Computed values

DFT (r2SCAN) predicts that Li14ZnSn [P4/mmm] has a V/N of 18.8 Å^3/atom.
r2SCAN+U+rVV10 predicts that monoclinic Ta2Fe4O9 [C2, no. 5] has a bulk modulus B0 of 174 GPa.
r2SCAN+rVV10 predicts that triclinic Au2PbO5 [P1, no. 1] has a ρ of 9.73 g/cm3, an energy relative to competing phases of 63 meV/atom and a cohesive energy (E_coh) of 3.62 eV atom⁻¹.
r2SCAN+U+rVV10 predicts that triclinic Ni5O5·H2O [P-1, no. 2] has a V/N of 8.6 Å^3/atom.
r2SCAN+rVV10 predicts that hexagonal Au2CaSrAs2 (10-12) [P-62m, no. 189] has a surface energy per unit area of 0.88 J/m2.
r2SCAN+rVV10 predicts that Mo2Sb3P2 [Pmm2] has a V/N of 21.1 Å^3/atom.
DFT (r2SCAN) gives Ca4SnBi4 [Cmce] a V/N of 32.2 Å^3/atom.
DFT (r2SCAN) predicts that triclinic AlTiY2 [P1, no. 1] (remark: the magnetic order is undecided) has a net spin moment of 0.01 μ_B/atom.
DFT (r2SCAN) gives triclinic MoLa3O6 [P-1, no. 2] a V/N of 16.9 Å^3/atom.
DFT (r2SCAN) predicts that trigonal RhCuS2 [P3m1, no. 156] has a G-modulus of 38 GPa and a Young modulus of 103 GPa.
DFT (r2SCAN) gives orthorhombic RhFe2 [Cmmm, no. 65] a V/N of 12.9 Å^3/atom.
DFT (r2SCAN) predicts that orthorhombic CdTiRbAs2 [Cmme, no. 67] has an E_form of -0.69 eV atom⁻¹.
hybrid DFT (HSE06) gives Rb5K4Pt2C4I5 [C2/m] a calculated band-gap energy of 1.82 eV.
r2SCAN+rVV10 predicts that monoclinic SnPtIrSiSb [P2_1/c, no. 14] has an E_form of -0.54 eV atom⁻¹.
DFT (r2SCAN) gives hexagonal IrMgBa2O6 [P6_3mc, no. 186] (remark: the magnetic order is undecided) a net spin moment of 0.00 μ_B/atom.
DFT (r2SCAN) predicts that orthorhombic Sn3In2RuNb [Cmce, no. 64] has an E_form of -0.03 eV atom⁻¹.
DFT (r2SCAN) gives FeIr [P4/mmm] (no spin) a ρ of 16.89 g/cm3, a cohesive energy (E_coh) of 5.59 eV atom⁻¹ and a DOS at the Fermi level of 1.198 per eV per atom.
DFT (r2SCAN) gives orthorhombic Ni3Fe2MgSb3 [Imm2, no. 44] a bulk modulus B0 of 110 GPa.
DFT (r2SCAN) predicts that orthorhombic MgSmBa2N3 [P2_12_12_1, no. 19] has an E_form of -0.93 eV atom⁻¹.
PBEsol+DMFT at 600 K predicts that monoclinic MoLa2BaO6 [P2_1, no. 4] (double counting: following, bands: pbesol, kelvin: 600) has a proportion of states on the magnetic ions at that gap's poorer edge of 72 %.
DFT (r2SCAN) gives monoclinic BaHg2As2O8 (100) [P2_1/c, no. 14] a surface energy per unit area of 0.50 J/m2.
r2SCAN+U gives monoclinic ZrPdCoO6 [P2/c, no. 13] a net spin moment of 0.00 μ_B/atom.
r2SCAN+rVV10 predicts that orthorhombic Zn3TeSe2 [Imm2, no. 44] has a calculated band-gap energy of 1.59 eV.
r2SCAN+rVV10 gives monoclinic PdNbS3 [P2/m, no. 10] (remark: the magnetic order is undecided) a maximum local magnetic moment of 0.08 Bohr magnetons, a volume magnetization μ0M of 0.01 T and a spin polarization ratio at the Fermi energy (absolute value) of 21 %.